Calculated properties

cubic Ni4AgSe8 [F-43m] by optB88-vdW (remark: doubtful: it includes the strain energy of another functional's geometry) → formation energy per atom -0.1 eV atom⁻¹
SnHg2Zn2S5 [C2221] by r²SCAN → computed band gap 0.3 eV
rhombohedral NbWS4 [R3m] by HSE06+D3(BJ) → mean density of states in a window of roughly ±0.2 eV centred on EF 0.318 states/eV per atom
trigonal NbWCo10 [P312], at 3 GPa by GGA-PBEsol → mean density of states in a window of roughly ±0.4 eV centred on EF 1.349 states/eV per atom, spin polarisation in the vicinity of the Fermi level -24.79 %, highest spin magnetic moment among all atomic sites 1.015 Bohr magnetons
orthorhombic NiO2F [C2221] by GGA-PBEsol → K0 100 GPa
Ta2Co12AlGa [I4/mmm] by GGA-PBEsol → mean atomic volume 11 Å^3/atom
ReO3-type WO3 by GLLB-SC → direction-averaged hole mass mh (harmonic mean) 2.095 m_0
tetragonal BeZnGe2As4 [I-42m] by WC → formation energy per atom -0.1 eV atom⁻¹
hexagonal SrCoNi4 [P-6m2], on the lattice of SrPtNi4 by r²SCAN → mean density of states in a window of roughly ±0.2 eV centred on EF 1.194 states/eV per atom, spin polarisation in the vicinity of the Fermi level -77.48 %, highest spin magnetic moment among all atomic sites 2.024 Bohr magnetons
monoclinic Cd5HgS5Se [Cm] by PET-OMat-S+D3(BJ) (machine-learned potential) → frequency of the lowest Γ-point optical mode (negative values denote imaginary frequencies) 24.95 cm⁻¹
cubic PdAgZnAl [F-43m], on the lattice of PdAgZnIn by r²SCAN → average nearest-neighbor distance ⟨dNN⟩ 2.783 Å, average of the 8 shortest interatomic distances from the Al site 2.783 Å
rhombohedral Ga4BP5 [R3m], at 6 GPa by r2SCAN+D3(BJ) → computed band gap 1.1 eV
orthorhombic Cd3MnS3Se [Amm2] by r²SCAN → CBM effective mass 0.14 m_0
monoclinic SnO2 [C2/m] by G0W0+BSE → refractive index at 589 nm including excitonic effects 1.992; vs measured: SnO2 (tetragonal, P42/mnm): refractive index 1.997 (293 K)
CdHfPd2 [Fm-3m] by BLYP → K0 125 GPa
monoclinic BaCdTiSe4 [P21/m] by HSE → computed band gap 2.3 eV
tetragonal CdHgZn2S4 [I-42m] by GGA-PBEsol → mean atomic volume 22 Å^3/atom
cubic MnGe [P213] by r²SCAN (remark: doubtful) → mean atomic volume 14 Å^3/atom
F [R-3m], at 4 GPa by rVV10 (remark: doubtful: two programs disagree under rVV10) → mean atomic volume 11 Å^3/atom
monoclinic La3B2C2As2 [C2/m] by r²SCAN → mean atomic volume 21 Å^3/atom
rhombohedral WCo4NiSi9 [R3m], -1.2% uniaxial strain along [1-100] by GGA-PBEsol → mean atomic volume 13 Å^3/atom
Ag2LiSbTe4 [I-42m] by PET-OMAD-S+D3(BJ) (machine-learned potential) → G_VRH 10.28 GPa, aggregate Young's modulus Y (VRH) 28.24 GPa, elastic modulus C11 44.39 GPa, elastic modulus C12 30.97 GPa, elastic modulus C13 33.87 GPa, elastic modulus C33 52.20 GPa
monoclinic Ni3Cu7 [C2/m], +2% biaxial strain in the (010) plane by r²SCAN → mean density of states in a window of roughly ±0.2 eV centred on EF 0.580 states/eV per atom, ΔE vs. the undeformed cell 4.115 meV per atom, average of the two in-plane principal stresses (tension taken as positive) 2.685 GPa
Rh10SnGe5 [Pm] by GGA-PBEsol → mean density of states in a window of roughly ±0.4 eV centred on EF 0.544 states/eV per atom
triclinic Cu3As2O8 [P-1] by HSE (remark: not the ground state) → a 5.075 Å, cell parameter along the b axis 5.618 Å, cell length c 6.374 Å, density 4.877 g cm⁻³, average nearest-neighbor distance ⟨dNN⟩ 1.737 Å; vs measured: Cu3As2O8 (lammerite, P21/c): density 5.18 g/cm³
Ba6CaAu [I4/mmm] by r2SCAN+rVV10 → formation energy per atom 0.0 eV atom⁻¹
trigonal Rb3ClBr2 [P-3m1] by LDA → elastic modulus C33 24.96 GPa, elastic modulus C44 15.96 GPa, isotropic Poisson ratio (VRH) 0.307, longitudinal acoustic velocity (polycrystalline average) 2.972 km/s, speed of sound (shear waves, polycrystal) 1.569 km/s, Debye characteristic temperature from elastic data 158.8 K
monoclinic CoNiGe2 [P21/m] by r²SCAN → mean density of states in a window of roughly ±0.2 eV centred on EF 0.492 states/eV per atom
orthorhombic WCrNi6 [Pmm2], -1% uniaxial strain along [010] by GGA-PBEsol → maximum first-shell bond length around chromium 2.510 Å, average Poisson strain 0.263 %
CaPb2O5 [C2/c] by GGA-PBEsol → mean atomic volume 15 Å^3/atom
hexagonal UPd2Al3 [P6/mmm] by GGA-PBEsol (remark: not the ground state) → net magnetic moment μ 0.4 μB per atom
cubic MoF6 [Im-3m], at 6 GPa by rev-vdW-DF2 → frequency of the lowest Γ-point optical mode (negative values denote imaginary frequencies) -129.2 cm⁻¹